| formula | space group | theory | enthalpy of formation [eV per atom] | experimental value |
|---|---|---|---|---|
| In2S3 | Imm2 | LDA | -0.6 | In2S3 (I41/amd): formation enthalpy -355.6 kJ/mol (298 K) |